Simulation summary

At the r2SCAN+rVV10 level, the rhombohedral Na$_2$SnGeBr$_6$ (10-14) surface (space group R3) shows a surface energy σ of 0.21 J m⁻². At the r2SCAN level, the trigonal VFe$_2$Al$_3$ (11-21) surface (space group P-3m1) shows a surface energy σ of 2.05 J m⁻². At the r2SCAN level, the trigonal Pt$_2$Ga$_3$ (01-11) surface (space group P-3m1) shows a surface energy σ of 0.86 J m⁻². At the r2SCAN level, the orthorhombic NaAu$_2$Tl (010) surface (space group Cmcm) shows a surface energy σ of 0.25 J m⁻². According to r2SCAN, the trigonal CaPb$_5$ (01-11) surface (space group P-3m1) has a surface energy σ of 0.43 J m⁻². At the r2SCAN level, the orthorhombic NaTa$_3$N$_5$ (110) surface (space group Cmcm) shows a surface energy σ of 1.18 J m⁻². At the r2SCAN level, the orthorhombic Ti$_5$Pb$_3$ (201) surface (space group Cmcm) shows a surface energy σ of 1.12 J m⁻². At the r2SCAN level, the monoclinic TaW$_2$GeSi$_5$ (13-1) surface (space group C2) shows a surface energy σ of 1.88 J m⁻². At the r2SCAN+rVV10 level, the (10-11) surface of W2Si3As3TeS3 (space group P-6) (remark: may be polar) shows a surface energy σ of 1.01 J m⁻². According to r2SCAN, the orthorhombic TiW$_3$ (015) surface (space group Immm) has a surface energy σ of 3.42 J m⁻². According to r2SCAN+rVV10, the monoclinic GeSiH$_3$ (401) surface (space group C2/m) has a surface energy σ of 0.12 J m⁻². According to r2SCAN, the beta-thorium disilicide (11-20) surface has a surface energy σ of 0.96 J m⁻². According to r2SCAN+rVV10, the tetragonal Cs$_2$MgSnTe$_4$ (110) surface (space group I-42m) has a surface energy σ of 0.26 J m⁻². At the r2SCAN level, the orthorhombic RuGaAl (113) surface (space group Fdd2) (remark: may be polar) shows a surface energy σ of 1.93 J m⁻². According to r2SCAN, the orthorhombic barium manganese trioxide (001) surface (space group Pnma) has a surface energy σ of 0.66 J m⁻². According to r2SCAN, the (011) surface of KVO3 (space group Pma2) has a surface energy σ of 0.24 J m⁻².